oxygen vacancy (V_O) close to the interface between amorphous HfO2 and amorphous InGaZnO4, 6.7 Å into the amorphous InGaZnO4 from interface 2, total charge 0, reaction: the O vacancy + H2 → 2 H on its cations by HISS (remark: one path at one site in one model; may include a change elsewhere in the stack; not checked against measurements) -> transition-state energy, ETS, with the bare neutral site and H2 in the gas phase as the energy zero 1.42 eV
an O vacancy near the interface of amorphous HfO2 on amorphous InGa3Zn2O8, 5.5 Å into the amorphous HfO2 from interface 2, total charge 0, reaction: the O vacancy + H2 → 2 H on its cations by r2SCAN+rVV10 (remark: one path at one site in one model; the H2 is bound to the site; may include a change elsewhere in the stack; more than one step, with one saddle converged; a lower spin state wasn't relaxed; not checked against measurements) -> transition-state energy, ETS, with the bare neutral site and H2 in the gas phase as the energy zero 0.81 eV
oxygen monovacancy in the near-interface region of HfO2/SiO2 on (001) Si0.75Ge0.25 under Si-matched in-plane strain, 0.7 Å into the amorphous SiO2 from interface 1, the upper (001) face of Si0.75Ge0.25 against SiO2, total charge 0, reaction: Si-Si + H2 → Si-H + H-Si by DFT-HSE06 (remark: one path at one site in one model; not checked against measurements) -> transition-state energy, ETS, with the bare neutral site and H2 in the gas phase as the energy zero 1.66 eV, final-state energy, EFS, with the bare neutral site and H2 in the gas phase as the energy zero -0.75 eV
oxygen vacancy (V_O) close to the interface between amorphous Al2O3 and amorphous SiO2, 6.1 Å into the amorphous SiO2 from interface 1, total charge 0, reaction: among the atoms of Si-Si + H2, a step that breaks H-H and forms Si-H and Si-H by DFT-r2SCAN (remark: one path at one site in one model; a more direct path may be much lower; may include a change elsewhere in the stack; not checked against measurements) -> transition-state energy, ETS, with the bare neutral site and H2 in the gas phase as the energy zero 0.98 eV
regular zinc-oxygen bond near the interface of amorphous Al2O3 on amorphous InGa3Zn2O8, 0.5 Å into the amorphous InGa3Zn2O8 from interface 2, total charge 0, reaction: Zn-O + H2 → Zn-H + H-O by HISS (remark: one path at one site in one model; the H2 is bound to the site; not checked against measurements) -> transition-state energy, ETS, with the bare neutral site and H2 in the gas phase as the energy zero 1.20 eV, final-state energy, EFS, with the bare neutral site and H2 in the gas phase as the energy zero 0.92 eV
O vacancy near the interface of monoclinic HfO2 with its (001) face on amorphous SiO2, 2.5 Å into the monoclinic HfO2 from interface 1, total charge 0, reaction: among the atoms of the O vacancy + H2, a step that breaks Hf-H and forms Hf-H and Hf-H by RPBE (remark: one path at one site in one model; a more direct path may be much lower; a doubtful saddle; no saddle lies above both ends; not checked against measurements) -> transition-state energy, ETS, with the bare neutral site and H2 in the gas phase as the energy zero 0.54 eV
O vacancy near the interface of orthorhombic Hf0.5Zr0.5O2(100) on amorphous SiO2, 1.8 Å into the orthorhombic Hf0.5Zr0.5O2 from interface 1, total charge 0, reaction: the O vacancy + H2 → 2 H on its cations by DFT-HSE06 (remark: one path at one site in one model; an end point may not be fully relaxed; more than one step, with one saddle converged; not checked against measurements) -> transition-state energy, ETS, with the bare neutral site and H2 in the gas phase as the energy zero 0.61 eV
regular aluminum-oxygen bond near the interface of amorphous Al2O3 on amorphous In3GaZn2O8, 0.0 Å into the amorphous Al2O3 from interface 1, total charge 0, reaction: among the atoms of Al-O + H2, a step that breaks In-O, In-O, Zn-O, O-Al, O-Al, Al-O and H-H and forms Ga-H, Ga-O, In-H, Zn-O, Zn-O, O-Al, O-H and Al-O by DFT-HSE06 (remark: one path at one site in one model; a more direct path may be much lower; may include a change elsewhere in the stack; more than one step, with one saddle converged; not checked against measurements) -> transition-state energy, ETS, with the bare neutral site and H2 in the gas phase as the energy zero 3.22 eV
oxygen vacancy (V_O) close to the interface between amorphous Al2O3 and amorphous InGaZnO4, 6.4 Å into the amorphous InGaZnO4 from interface 1, total charge 0, reaction: the O vacancy + H2 → 2 H on its cations by HISS (remark: one path at one site in one model; an end point may not be fully relaxed; more than one step, with one saddle converged; not checked against measurements) -> transition-state energy, ETS, with the bare neutral site and H2 in the gas phase as the energy zero 2.15 eV
oxygen vacancy (V_O) close to the interface between amorphous HfO2 and amorphous InGaZn4O7, 2.9 Å into the amorphous InGaZn4O7 from interface 2, total charge 0, reaction: the O vacancy + H2 → 2 H on its cations by DFT-HSE06 (remark: one path at one site in one model; not checked against measurements) -> transition-state energy, ETS, with the bare neutral site and H2 in the gas phase as the energy zero 1.18 eV, final-state energy, EFS, with the bare neutral site and H2 in the gas phase as the energy zero -0.35 eV
an O vacancy near the interface of Al2O3 on GaN(0001), 2.7 Å into the amorphous Al2O3 from interface 1, the Ga face, (0001), of GaN against Al2O3, total charge 0, reaction: the O vacancy + H2 → 2 H on its cations by DFT-HSE06 (remark: one path at one site in one model; not checked against measurements) -> transition-state energy, ETS, with the bare neutral site and H2 in the gas phase as the energy zero 1.02 eV, final-state energy, EFS, with the bare neutral site and H2 in the gas phase as the energy zero -0.66 eV
oxygen vacancy (V_O) close to the interface between amorphous ZrO2 and amorphous Al2O3, 0.1 Å into the amorphous Al2O3 from interface 1, total charge 0, reaction: the O vacancy + H2 → 2 H on its cations by r2SCAN+rVV10 (remark: one path at one site in one model; the H2 is bound to the site; a doubtful saddle; no saddle lies above both ends; not checked against measurements) -> transition-state energy, ETS, with the bare neutral site and H2 in the gas phase as the energy zero 0.60 eV
vacant S site near the amorphous SiO2/monolayer MoS2 interface, 1.5 Å into the monolayer MoS2 from interface 1, total charge 0, reaction: the S vacancy + H2 → 2 H on its cations by r2SCAN+rVV10 (remark: one path at one site in one model; a lower spin state wasn't relaxed; not checked against measurements) -> transition-state energy, ETS, with the bare neutral site and H2 in the gas phase as the energy zero 0.67 eV
regular Si-O bond near the interface of SiO2 on Si(001), 0.7 Å into the amorphous SiO2 from interface 1, total charge 0, reaction: among the atoms of Si-O + H2, a step that breaks H-H and forms Si-H and O-H by HISS (remark: one path at one site in one model; a more direct path may be much lower; not checked against measurements) -> transition-state energy, ETS, with the bare neutral site and H2 in the gas phase as the energy zero 2.71 eV
normal Si-Si bond near the interface between SiO2 and Si0.5Ge0.5(001) strained to the Si lattice constant, 1.6 Å into the Si0.5Ge0.5 from interface 1, total charge 0, reaction: Si-Si + H2 → Si-H + H-Si by DFT-HSE06 (remark: one path at one site in one model; not checked against measurements) -> transition-state energy, ETS, with the bare neutral site and H2 in the gas phase as the energy zero 2.49 eV, final-state energy, EFS, with the bare neutral site and H2 in the gas phase as the energy zero 0.84 eV
oxygen vacancy (V_O) close to the interface between amorphous Al2O3 and amorphous InGaZn4O7, 2.6 Å into the amorphous InGaZn4O7 from interface 2, total charge 0, reaction: the O vacancy + H2 → 2 H on its cations by DFT-r2SCAN (remark: one path at one site in one model; not checked against measurements) -> transition-state energy, ETS, with the bare neutral site and H2 in the gas phase as the energy zero 1.68 eV, final-state energy, EFS, with the bare neutral site and H2 in the gas phase as the energy zero 0.48 eV
near-interface oxygen vacancy in a-SiO2/a-InGaZnO4, structural model 2, 0.5 Å into the amorphous InGaZnO4 from interface 2, total charge 0, reaction: among the atoms of the O vacancy + H2, a step that breaks In-Si, Zn-O and H-H and forms In-O, In-O, In-O, In-H, Zn-O, Zn-O and Si-H by DFT-HSE06 (remark: one path at one site in one model; a more direct path may be much lower; not checked against measurements) -> transition-state energy, ETS, with the bare neutral site and H2 in the gas phase as the energy zero 1.66 eV
regular Al-Sn bond near the interface of amorphous Al2O3 on SnO(001), 0.7 Å into the SnO from interface 1, total charge 0, reaction: Al-Sn + H2 → Al-H + H-Sn by HISS (remark: one path at one site in one model; not checked against measurements) -> transition-state energy, ETS, with the bare neutral site and H2 in the gas phase as the energy zero 2.75 eV, final-state energy, EFS, with the bare neutral site and H2 in the gas phase as the energy zero 2.34 eV
regular hafnium-oxygen bond near the interface of amorphous HfO2 on amorphous In3GaZn2O8, 1.7 Å into the amorphous HfO2 from interface 1, total charge 0, reaction: among the atoms of Hf-O + H2, a step that breaks Zn-O and H-H and forms In-H, Zn-O and O-H by DFT-r2SCAN (remark: one path at one site in one model; a more direct path may be much lower; not checked against measurements) -> transition-state energy, ETS, with the bare neutral site and H2 in the gas phase as the energy zero 0.59 eV
an S vacancy near the interface of amorphous Al2O3 on monolayer MoS2, 1.5 Å into the monolayer MoS2 from interface 1, total charge 0, reaction: the S vacancy + H2 → 2 H on its cations by HSE06+D3(BJ) (remark: one path at one site in one model; a lower spin state wasn't relaxed; not checked against measurements) -> transition-state energy, ETS, with the bare neutral site and H2 in the gas phase as the energy zero 0.51 eV
regular aluminum-oxygen bond near the interface of amorphous HfO2 on amorphous Al2O3, 0.3 Å into the amorphous Al2O3 from interface 2, total charge 0, reaction: among the atoms of Al-O + H2, a step that breaks H-H and forms Hf-H, Hf-H and O-H by HISS (remark: one path at one site in one model; a more direct path may be much lower; not checked against measurements) -> transition-state energy, ETS, with the bare neutral site and H2 in the gas phase as the energy zero 2.00 eV
an O vacancy near the interface of orthorhombic Hf0.5Zr0.5O2(100) on amorphous Al2O3, 0.0 Å into the amorphous Al2O3 from interface 1, total charge 0, reaction: among the atoms of the O vacancy + H2, a step that breaks Al-H and Al-H and forms Zr-H and Hf-H by DFT-HSE06 (remark: one path at one site in one model; a more direct path may be much lower; a higher saddle may be missing; more than one step, with one saddle converged; not checked against measurements) -> transition-state energy, ETS, with the bare neutral site and H2 in the gas phase as the energy zero -0.12 eV
near-interface O vacancy in Si4O5N2/Si(001), 4.7 Å into the amorphous Si4O5N2 from interface 1, total charge 0, reaction: among the atoms of Si-Si + H2, a step that breaks H-H and forms Si-H and Si-H by DFT-HSE06 (remark: one path at one site in one model; a more direct path may be much lower; may include a change elsewhere in the stack; not checked against measurements) -> transition-state energy, ETS, with the bare neutral site and H2 in the gas phase as the energy zero 1.31 eV
a regular Si-Si bond near the interface of SiO2 on Si0.75Ge0.25(001) strained to Si, 1.6 Å into the Si0.75Ge0.25 from interface 1, total charge 0, reaction: Si-Si + H2 → Si-H + H-Si by HISS (remark: one path at one site in one model; not checked against measurements) -> transition-state energy, ETS, with the bare neutral site and H2 in the gas phase as the energy zero 2.68 eV, final-state energy, EFS, with the bare neutral site and H2 in the gas phase as the energy zero 0.75 eV
a regular Si-Si bond near the interface of SiO2 on relaxed Si0.25Ge0.75(001), 0.7 Å into the Si0.25Ge0.75 from interface 2, total charge 0, reaction: Si-Si + H2 → Si-H + H-Si by HISS (remark: one path at one site in one model; a route with other bond changes is lower; not checked against measurements) -> transition-state energy, ETS, with the bare neutral site and H2 in the gas phase as the energy zero 3.24 eV
regular hafnium-oxygen bond near the interface of amorphous HfO2 on amorphous In2O3, 1.5 Å into the amorphous HfO2 from interface 2, total charge 0, reaction: among the atoms of Hf-O + H2, a step that breaks In-O, In-O, In-O, In-O, In-O, O-Hf and H-H and forms In-O, In-O, In-O, In-O, In-O, In-O, In-O, O-H and O-H by r2SCAN+rVV10 (remark: one path at one site in one model; a more direct path may be much lower; an end point may not be fully relaxed; may include a change elsewhere in the stack; more than one step, with one saddle converged; not checked against measurements) -> transition-state energy, ETS, with the bare neutral site and H2 in the gas phase as the energy zero 1.44 eV